Simulation summary

Ru [P63/mmc, hexagonal], palladium atoms randomly occupying ruthenium lattice sites, concentration of 12.0 per 100 host sites
functional: DFT-PBEsol
shortest Pd–Pd distance: 2.64 Å
minimum Pd–Ru nearest-neighbor distance: 2.60 Å
shortest Ru–Ru distance: 2.54 Å